DFT results

TlV3O9 [C2/c], window: 700 1400; r²SCAN (remark: with a line 71% as strong at 987 cm⁻¹); Raman shift of the strongest line from 700 to 1400 cm⁻¹ 820 1/cm